| formula | symmetry | system | functional | calculated VBM–CBM gap [eV] |
|---|---|---|---|---|
| Ti₃MoRu₂ | #123 | same cell size and shape as Zr₃MoRu₂ | DFT (PBEsol) | 0.00 |